GGA-PBEsol run on CdCoO3 (space group P4/mmm), at 4 GPa finished: calculated band gap E_g = 0.00 eV
LDA run on InGaAl2Sb4 (space group Cm) finished: calculated band gap E_g = 0.35 eV
GW (G₀W₀@LDA) run on orthorhombic BaTiO2S (space group #25) (remark: doubtful: the step to a band edge, which was taken from another method's bands, may not hold here) finished: calculated band gap E_g = 3.04 eV
PBE0 run on monoclinic PbGeSSe (space group #6) finished: calculated band gap E_g = 1.78 eV
r²SCAN run on cubic Sr2SnHfO6 (space group #225) finished: calculated band gap E_g = 4.50 eV
HSE03 run on Sn2Ge2S4TeSe3, two-dimensional structure, under an in-plane biaxial strain of -0.8% (remark: doubtful: the step to a band edge, which was taken from another method's bands, may not hold here) finished: calculated band gap E_g = 0.00 eV
HSEsol run on aluminum nitride, under 12 GPa finished: calculated band gap E_g = 5.85 eV; vs experimental value: AlN (wurtzite, P63mc) at ambient pressure: band gap 6.2 eV (298 K)
LDA run on rhombohedral GeTiO3 (space group #148), (0001) in-plane biaxial strain of -1% finished: calculated band gap E_g = 1.10 eV